{"compound": "hexagonal Cu3FeGa4O9", "space_group": "No. 187", "method": "r²SCAN+U", "energy gain ΔE of the lowest spin order identified, collinear or noncollinear, vs. the candidate's own order [meV per magnetic atom]": 24.6, "noncollinear stabilization energy relative to the most stable collinear configuration [meV per magnetic atom]": 24.6}